We ran r2SCAN on Na_i diffusion in hexagonal Ti2AlC (P6_3/mmc, no. 194) (remark: not checked against measurements) and found that its activation energy for migration within the (001) plane is 0.24 eV, its upper bound on the migration barrier for three-dimensional diffusion is 7.45 eV and its dissolution energy of Na at the rate-limiting saddle point (reference: bulk sodium) is 3.73 eV. We ran rev-vdW-DF2 on the band of the wag of GeH2 bonded to Ge and Si (mixed with the twist of GeH2 bonded to Ge and Si; bend of SiH bonded to three Si; one mode per cell) at the reacting site after the step Ge2H6(g) → Ge2H5* + H* (at the two atoms of one dimer (bare Si and bare Si)) on Si(001)-(2×1) slab with the remaining surface sites passivated by hydrogen (2.4 nm² cell) (remark: not checked against measurements; the product may have lower forms) and found that its out-of-plane IR intensity per cell is 26 km/mol. When the reaction Al(CH3CH(CH2)CH3)3* → Al(CH3CH(CH2)CH3)2* + CH3CH(CH2)CH3* on Al/Sc-terminated Al3Sc(111) precovered with 2.0 Me-amd per nm² (2.03 nm² cell, Me-amd: N,N'-dimethylacetamidinate) is calculated with harmonic transition-state theory on RPBE//rev-vdW-DF2 (remark: the layer rearranges into a higher form than its reference, and a lower one may exist; may be too fast, as any rise to the separated fragments isn't counted), the log10(sr) at 300 °C, with sr the reactive sticking coefficient without blocking by the layer is -27.4. When Pd replacing Zr in monoclinic zirconium oxide (charge -3, spin 1/2, about C1 symmetry, nucleus: Zr with 7 O at 2.06 to 2.32 Å, 2.93 Å from the atom with the most spin) is calculated with PBEsol on HSE06 geometries (remark: hardly checked against measurements for such a metal; the isotropic part lacks core polarization), the b(⁹¹Zr) (axial hf coupling, A∥ = a + 2b) is -0.30 MHz. We ran r2SCAN on a Ga atom (with a share of the trapped electrons; neighbours O at 1.88, 1.91 and 2.00 Å; nearest metal Zn at 2.38 Å; 1.34 Å from the defect) at an O vacancy with one H 4.0 Å away (charge -1; as H on metal; the missing O was bonded to 2 Ga and 2 Zn; the metals nearest to the vacant site are Ga at 1.3 Å, Zn at 1.8 Å, Zn at 2.1 Å, Zn at 3.2 Å and Zn at 3.4 Å) in a-GaZnO (Ga:Zn = 1:1) (remark: a learned potential made the glass; metals trap two of the electrons) and found that its gain ΔNs in sphere-integrated s-state occupation, referenced to the same atom in the defect-free system is 0.14. We ran PBEsol with a finer k-mesh on r²SCAN+rVV10 geometries on the W(110)/wz-Al0.67Sc0.33N(0001)/W(110) heterostructure under short-circuit conditions (8 cation planes thick, ordered alloy with zigzag chains of the rarer cation, bcc W strained to fit the film, abrupt single-domain model, polarized from bottom to top, with one N moved from the film's outermost layer into the electrode at the top interface, one per 83 Å², neutral cell) (remark: not checked against measurements) and found that its energy change on moving that nitrogen atom into the electrode is 1.85 eV. When the third intermediate (INT3) in the aqueous cleavage of the Si-O bond of SiF3-OSi(OH)3, a cluster model of SiO2, by the HF2⁻ anion (1 further explicit water, etchant at 1 mol/L, associative path; at this point: adduct) is calculated with ωB97M-V/SMD//B3LYP-D4, the Wiberg bond index of the Si–O bond to the leaving group is 0.35, the IAO charge on the central Si atom is 2.02 e and the IAO atomic charge on the departing O atom is -0.85 e. When Si replacing In complexed with the O self-interstitial in cubic indium sesquioxide (charge -1, C1 symmetry, local vibrational mode: the 6th highest of 6 found about its light atoms) is calculated with r2SCAN (remark: its lab check passed, but had no case like this; further local modes may be missing; may lie within the host's longitudinal optical band), the harmonic vibrational frequency is 650 cm^-1, the wavenumber ν̃ in the harmonic approximation (Si-30 replacing Si-28 on the defect's Si site) is 649 cm^-1, the ω_harm (¹⁶O→¹⁸O at defect O) is 644 cm^-1 and the harmonic LVM frequency (¹⁸O instead of ¹⁶O on one atom 2.48 Å away from the defect oxygen) is 639 cm^-1. We ran HSE06 on Pt replacing Al in cubic ordered Ga0.75Al0.25P (P-43m, no. 215) (an ordered alloy, with the pure elements as reservoirs) (remark: a lower state may be missing; a hybrid suits this metal reservoir poorly; not checked against measurements) and found that its ΔHf (EF = E_VBM + Eg/2) is 2.18 eV, its preferred defect charge q with the electron chemical potential at mid-gap is -1 e, its formation energy at the VBM for charge state 0 is 2.41 eV and its formation energy at the VBM for charge state -1 is 3.32 eV. When OH on a GaN(0001) slab with 75% as many Cl as top Ga atoms (coverage 0.95 per nm², reacted: its O on 2 Ga, Cl came loose from the slab, and in the surface 3 Ga-Cl bonds opened) is calculated with RPBE-D3//r²SCAN+rVV10 (remark: not checked against measurements; the slab has an unscreened polarization field; other products may be lower), the energy change on reactive adsorption of the gas-phase molecule (negative if exothermic) is -1.68 eV. We ran r²SCAN+rVV10 on the band of the O-C stretch of CH3 bonded to O (the 3rd highest in wavenumber of 3 such; one mode per cell) at the reacting site after the step O-H* + Hf(OMe)4 → O-Hf(OMe)3* + MeOH on hydroxylated (101) face of α-cristobalite SiO2 with 4.9 OH nm⁻² present as single silanols (1.6 nm² cell) (remark: the product may have lower forms) and found that its mean bond distance of the stretching bonds is 1.424 Å and its Cartesian harmonic force constant k coupling the two atoms along their bond is 20.5 eV/Å². We ran r2SCAN on vacancy-assisted Zn migration in trigonal V2N (divanadium nitride) (P-31m, no. 162) (on V's site, paired with a vacancy of V) (remark: not checked against measurements; a structure wasn't relaxed in its final electronic state; activation energies built on it missed their lab check) and found that its activation energy for migration within the (001) plane is 2.64 eV, its upper bound on the migration barrier for three-dimensional diffusion is 2.81 eV and its E_saddle,max (solute hops) − E_min (solute–vacancy pair) is 0.57 eV. When a struck Mo lattice atom in MoS2 (molybdenum(IV) sulfide) (2H polytype, bonded to 6 S, 150-atom cell at 0 K, at r2SCAN+rVV10's lattice, kicked along [1 -0.71 -0.29 -0.73], 24° from pointing at a bonded neighbour, on a line that passes 1.0 Å from the S atom 2.2 Å ahead, one trajectory after a recoil of 20.6 eV) is calculated with r2SCAN (remark: not checked against measurements; run without spin, though a magnetic state lies lower), the excess energy of the relaxed damaged cell over the undamaged cell is 8.67 eV. We ran ωB97X-D3(BJ) on the gas-phase reaction Ru(cyclo[CHCHCHCHN])(EtCp) + Si(OH)3(Si(OH)3) → Ru(cyclo[CHCHCHCHN])(Si(OH)3) + Si(OH)3(cyclo[C(CH2CH3)CHCHCHCH]) (second reactant: a molecular model of an oxygen vacancy, which is an Si-Si bond; surface modeled: silica) (remark: the new group bends back onto the metal, which a surface may not allow) and found that its 298 K reaction entropy at 1 bar is 15.5 J/(mol K) and its ΔZPVE from reactants to products is -3.9 kJ/mol. We ran HSE06 on r²SCAN geometries on an O atom (bonded to 2 In and 2 Zn; 3.13 Å from the defect) at interstitial H (charge -1; as a hydroxyl; nearest metals In at 2.6 Å, In at 2.7 Å, In at 2.8 Å, Zn at 3.2 Å and In at 3.2 Å) in amorphous In-Ga-Zn-O (In:Ga:Zn = 4:1:1) (remark: such values missed their lab check; a learned potential made the glass; it may ionize in a larger cell; metals trap two of the electrons, and in HSE06 such forms are almost never as stable as charge +1) and found that its ¹⁷O quadrupole coupling constant (C_Q) is -2.54 MHz. When an In atom (neighbours O at 2.03, 2.14, 2.16, 2.23 and 2.24 Å; nearest metal Ga at 2.95 Å; 2.18 Å from the defect) at an O vacancy (charge +2; the missing O was bonded to 2 In and 1 Ga; nearest metals In at 2.2 Å, Ga at 2.8 Å, In at 3.0 Å, Zn at 3.2 Å and Ga at 3.3 Å) in amorphous In-Ga-Zn-O (In:Ga:Zn = 1:3:2) is calculated with LAK on r²SCAN geometries (remark: such values missed their lab check, which had only other elements; a learned potential made the glass), the C_Q (e²qQ/h) of ¹¹⁵In is 371 MHz and the electric field gradient asymmetry parameter is 0.72.